Within r2SCAN+SOC, SrPtZn (space group Pnma) is found to have a V/N of 21.7 Å3/atom.
As substituting for S in potassium sulfhydrate (KHS) (space group Cmcm) (1 in 8) was studied in DFT-HSE06, where its computed maximum bandgap in the neighbourhood of the Fermi energy equals 1.690 eV, its computed highest occupied to lowest unoccupied eigenvalue gap equals 1.370 eV, its net spin magnetic moment per cell equals 1 μB and its maximum atom-resolved spin moment equals 0.381 μB.
Within optB88-vdW, the Mg8Au3Sn2(010) surface (space group Cmmm) (6.8 Å film) is found to have an electronic density of states near the Fermi level (within about 0.2 eV) of 0.405 states/eV per atom.
Pd substituting for Li in ilmenite-type lithium metaniobate (1 in 8) was studied in r2SCAN+rVV10, where its net spin magnetic moment per cell equals 1 μB and its maximum atom-resolved spin moment equals 0.809 μB.
Within SevenNet-l3i5 (machine-learned potential), the (001) surface of Ta10Nb (space group C2/m) (14.2 Å film) is found to have an E_surf of 2.36 J m-2.
Ni6SiS2 (space group I4mm) was studied in HISS, where its computed VBM–CBM gap equals 0.00 eV.
Within DFT-PBEsol, a neutral vacancy on the Sn sublattice (4-fold site) in Ca2Pt4ZnSn3 (space group P-4m2) (30-atom cell) is found to have an electronic density of states near the Fermi level (within about 0.4 eV) of 0.471 states/eV per atom.
Within DFT-r2SCAN, the (010) surface of Co3PdNi6 (space group P21/m) (3.5 Å film) is found to have a workfunction of 4.78 eV.